Computed values

trigonal WSnS₂Se₂ (P-3m1, #164) | r2SCAN+rVV10 | density of states within about 0.2 eV of the Fermi level: 0.231 states/eV per atom